DFT-LDA gives AlB4N4P (space group R3m) a density of states N(E) averaged over approximately E_F ± 0.2 eV of 0.048 states/eV per atom.